In the lab, Fe (bcc, Im-3m) shows a mean surface energy of 2.1 J/m². Within DFT (PBE), bcc iron (111) [Im-3m] (9.8 Å thick) is found to have a γ_surf of 2.77 J/m2.
tetragonal tungsten trioxide (100) [P4/ncc] (7.9 Å thick) was studied in PET-MAD-S 1.6 (machine-learned potential), where its γ_surf equals 0.88 J/m2.
Within r2SCAN meta-GGA, PdF2-type magnesium fluoride (001) (7.4 Å thick) is found to have a γ_surf of 0.99 J/m2.
hexagonal TaMoCN (11-20) [P-6m2] (4.4 Å thick) was studied in PET-MAD-S 1.6 (machine-learned potential), where its γ_surf equals 2.94 J/m2.
monoclinic Mg2Ge3O8 (100) [C2/m] (4.9 Å thick) was studied in DFT (PBEsol), where its γ_surf equals 0.88 J/m2.
monoclinic intermetallic CoFe (100) [C2/m] (16.9 Å thick) was studied in MEAM (force field), where its γ_surf equals 2.42 J/m2.
Within DFT (PBEsol), rocksalt tin telluride (001) (9.6 Å thick) (remark: doubtful: it includes the strain energy of another functional's geometry) is found to have a γ_surf of 0.27 J/m2.
B20 cobalt monosilicide (001) (6.6 Å thick) was studied in DFT (PBE) (remark: doubtful: it includes the strain energy of another functional's geometry), where its γ_surf equals 1.88 J/m2.
corundum-type gallium oxide (0001) (9.0 Å thick) was studied in SevenNet-0+D3(BJ) (machine-learned potential), where its γ_surf equals 1.19 J/m2.
Experiment gives Al2O3 (phase not stated) a mean surface energy of 0.905 J/m² (face). Within RPBE, the (100) surface of θ-Al2O3 [C2/m] (5.8 Å film) (remark: doubtful: it includes the strain energy of another functional's geometry) is found to have a γ_surf of 0.38 J/m2.
alpha-aluminum fluoride (10-10) (7.1 Å thick) was studied in DFT (PBEsol), where its γ_surf equals 0.97 J/m2.
The (111) surface of fluorite-type CoSi2 [Fm-3m] (9.2 Å film) was studied in PW91 (remark: doubtful: it includes the strain energy of another functional's geometry), where its γ_surf equals 1.46 J/m2.
monoclinic Ga6P3Sb2As (100) [C2] (12.3 Å thick) was studied in PET-OMAD-S (machine-learned potential), where its γ_surf equals 0.59 J/m2.
Within r²SCAN+SOC, the (100) surface of Al3N2As [Imm2] (4.9 Å film) (remark: doubtful: it includes the strain energy of another functional's geometry) is found to have a γ_surf of 1.27 J/m2.
Within DFT (PBEsol), the (101) facet of tetragonal Ce2BiO2 (cerium bismuth oxide) [I4/mmm] (7.6 Å thick) is found to have a γ_surf of 0.97 J/m2.
monoclinic intermetallic CoAg2Cu (010) [C2/m] (8.0 Å thick) was studied in PW91 (remark: doubtful: it includes the strain energy of another functional's geometry), where its γ_surf equals 1.16 J/m2.
Within DFT (PBEsol), trigonal ordered Cd0.5Hg0.5Te (11-20) [P3m1] (4.6 Å thick) is found to have a γ_surf of 0.17 J/m2.
Within DFT (PBEsol), rocksalt strontium telluride (110) [Fm-3m] (7.0 Å thick) is found to have a γ_surf of 0.69 J/m2.
Within MACE-MPA-0 (machine-learned potential), the (100) facet of orthorhombic HfTiC (hafnium titanium carbide) [Cmmm] (14.1 Å thick) is found to have a γ_surf of 2.00 J/m2.
Within PET-OMAD-S (machine-learned potential), the (110) facet of tetragonal copper aluminum ditelluride (CuAlTe2) [I-42d] (6.5 Å thick) is found to have a γ_surf of 0.32 J/m2.
Within LAK, R-niobium pentoxide (100) [C2/m] (19.4 Å thick) (remark: doubtful: it includes the strain energy of another functional's geometry) is found to have a γ_surf of 0.77 J/m2.
The (100) facet of tetragonal La2NiS4 (lanthanum nickel sulfide) [I4/mmm] (4.7 Å thick) was studied in DFT (PBE), where its γ_surf equals 0.38 J/m2.
monoclinic GaAl3PAs3 (010) [Cm] (6.0 Å thick) was studied in SCAN (remark: doubtful: it includes the strain energy of another functional's geometry), where its γ_surf equals 0.93 J/m2.
Within revPBE, ilmenite cadmium titanate (10-11) [R-3] (13.0 Å thick) (remark: doubtful: it includes the strain energy of another functional's geometry) is found to have a γ_surf of 0.89 J/m2.
orthorhombic intermetallic Ag2CuSn (100) [Pmn2_1] (6.9 Å thick) was studied in DFT-LDA, where its γ_surf equals 0.96 J/m2.
Within PET-OMat-S (machine-learned potential), tetragonal TiNbCN (110) [P4/mmm] (4.3 Å thick) is found to have a γ_surf of 1.25 J/m2.
The (100) facet of tetragonal ThGaSi (thorium gallium silicide) [I-4m2] (8.3 Å thick) was studied in MACE-MPA-0 (machine-learned potential), where its γ_surf equals 1.16 J/m2.
The (010) surface of Pt2GeSi [P21/m] (7.3 Å film) was studied in DFT (PBEsol), where its γ_surf equals 1.52 J/m2.
Within DFT-LDA, trigonal PbSbAsO6 (11-20) [P312] (7.7 Å thick) (remark: doubtful: it includes the strain energy of another functional's geometry) is found to have a γ_surf of 1.12 J/m2.
Within DFT-LDA, rhombohedral intermetallic Hf2CoAuSn2 (11-20) [R3m] (8.8 Å thick) (remark: doubtful: it includes the strain energy of another functional's geometry) is found to have a γ_surf of 2.19 J/m2.
orthorhombic PdNiGeSi (100) [Pmn2_1] (7.0 Å thick) was studied in rSCAN (remark: doubtful: it includes the strain energy of another functional's geometry), where its γ_surf equals 1.43 J/m2.
Within DFT (PBE), orthorhombic intermetallic Ni2CuSn (001) [Cmcm] (6.5 Å thick) is found to have a γ_surf of 1.15 J/m2.